Calculated properties

Within transition-state theory on optB88-vdW//r2SCAN+rVV10, (1-ethyl-1,4-cyclohexadiene)(ethylbenzene)ruthenium adsorbed on a full inhibitor layer of acetic acid (bound by AcOH + OH* → C2H3O2* + H2O; 3.4 per nm²), less one molecule per cell, on amorphous SiO₂ surface with an OH density of 4.1 nm⁻² (1.45 nm² periodic slab model) (remark: not checked against measurements; crowded by its periodic images; one patch of a glass that a learned potential made; the slab has a lower form; with estimated vibrations) is found to have a Arrhenius activation energy of molecular desorption (250 °C) of 1.04 eV, a log10 of the rate constant of molecular desorption in s⁻¹ (150 °C) of 6.6, a log10 of the rate constant of molecular desorption in s⁻¹ (250 °C) of 9.0 and a log10 of the rate constant of molecular desorption in s⁻¹ (350 °C) of 10.6.
Within harmonic transition-state theory on r2SCAN+rVV10//rev-vdW-DF2, loss of one H atom from adsorbed AlH₂(CH₃) to the surface, forming AlH(CH₃)* and H*, on Al-terminated CuAl₂(001) (θ phase) (remark: the same calculation in rev-vdW-DF2 missed its lab check on barriers) is found to have a log10 of the forward rate constant in s⁻¹ (200 °C) of 7.9, a log10 of the forward rate constant in s⁻¹ (300 °C) of 8.9, a log10 of the forward rate constant in s⁻¹ (400 °C) of 9.5, a log10 of the backward rate constant in s⁻¹ (300 °C, per site at unit coverages) of 11.7 and a log10 of the reaction probability per collision from the gas (300 °C) of 0.0.
the gas-phase ligand-exchange reaction Ga(CH₃)₃ + BCl₃ → Ga(CH₃)₂Cl + BCl₂CH₃ was studied in PBE0-D3(BJ)//ωB97X-D3(BJ) (remark: not checked against measurements), where its reaction enthalpy at 298 K equals -92.1 kJ/mol.
Within PBEsol ΔSCF on r2SCAN+rVV10 geometries, an N atom (in C6H18N3Sn; bonded to 2 C and Sn) of reacted Sn(NMe2)4 (split into C6H18N3Sn (on Co and Si) and C2H6N (on Si)) on bare CoSi2(111), ending in a Si-Co-Si trilayer (coverage 0.91 per nm²) (remark: not checked against measurements; other products may be lower; the hole is probably overscreened in this small cell) is found to have a core-level N 1s binding-energy shift (relative to N bonded to 2 C and Sn in gaseous Sn(NMe2)4, after adding the adsorbate-free surface's work function) of 0.03 eV.